Calculated properties

Within r²SCAN-L, L12 Pt$_3$Sn [Pm-3m, No. 221] (+2% uniaxial strain along [111]) is found to have a density of states within about 0.2 eV of the Fermi level of 0.305 states/eV per atom, a mean Fermi velocity of 2.889 10⁵ m/s, an energy relative to the unstrained cell of 3.547 meV/atom and a uniaxial stress, positive in tension of 3.502 GPa.

Within optB88-vdW, tetragonal LuNb$_2$Al$_4$ [I4/mmm, No. 139] is found to have a density of states within about 0.2 eV of the Fermi level of 0.491 states/eV per atom.

rhombohedral Rh$_2$Cu$_3$ [R-3m, No. 166] was studied in r²SCAN+rVV10, where its density of states within about 0.2 eV of the Fermi level equals 0.826 states/eV per atom.

Within PBEsol, CaCo2Sn2 [I4/mmm] is found to have a density of states within about 0.2 eV of the Fermi level of 0.597 states/eV per atom, a shear modulus (Hill average) of 35.25 GPa, a Young's modulus (Hill average) of 93.23 GPa, an elastic constant C11 of 124.6 GPa, an elastic constant C12 of 62.60 GPa and an elastic constant C13 of 68.63 GPa.

Within r2SCAN, Ta3Cr2 [I4/mmm] (+3.6% biaxial strain in the (001) plane) is found to have a density of states within about 0.2 eV of the Fermi level of 1.075 states/eV per atom, an energy relative to the unstrained cell of 41.75 meV/atom and a mean in-plane stress, positive in tension of 11.72 GPa.

Within r2SCAN, orthorhombic Cu$_2$GeTe$_3$ [Immm, No. 71] is found to have a density of states within about 0.2 eV of the Fermi level of 0.480 states/eV per atom.

tetragonal TiNb$_4$C$_4$ [I4/m, No. 87] (+1% uniaxial strain along [110]) was studied in vdW-DF-C09, where its density of states within about 0.2 eV of the Fermi level equals 0.486 states/eV per atom.

Within SCAN+rVV10, Ba2PdO2F2 [I4/mmm] is found to have a density of states within about 0.2 eV of the Fermi level of 0.469 states/eV per atom.

tetragonal Rh$_5$Ni$_2$ [I4/mmm, No. 139] (at 8 GPa) was studied in PBEsol, where its density of states within about 0.2 eV of the Fermi level equals 1.514 states/eV per atom and its largest spin moment on one atom equals 0.000 μB.

Within OFR2, Ru2CoNiAl4 [P4/mmm] is found to have a density of states within about 0.2 eV of the Fermi level of 0.495 states/eV per atom.

trigonal Ti$_2$NbS$_3$Te$_3$ [P3m1, No. 156] was studied in rev-vdW-DF2 (remark: doubtful), where its density of states within about 0.2 eV of the Fermi level equals 0.682 states/eV per atom.

Y6PdIn2 [P-62m] was studied in mTASK, where its density of states within about 0.2 eV of the Fermi level equals 1.020 states/eV per atom.

Within PBEsol, CaCuO2 [P21/m] is found to have a density of states within about 0.2 eV of the Fermi level of 0.249 states/eV per atom.

Ni2CuIn5 [Imm2] was studied in rMS-RPBEl, where its density of states within about 0.2 eV of the Fermi level equals 0.472 states/eV per atom.

tetragonal LaBi$_2$ [P4/nmm, No. 129] was studied in SG4, where its density of states within about 0.2 eV of the Fermi level equals 0.794 states/eV per atom.

hexagonal CrC$_2$ [P6/mmm, No. 191] (on the lattice of CrB2) was studied in OFR2, where its density of states within about 0.2 eV of the Fermi level equals 0.433 states/eV per atom, its mean Fermi velocity equals 4.963 10⁵ m/s, its spin polarisation near the Fermi level equals 20.10 % and its largest spin moment on one atom equals 2.601 μB.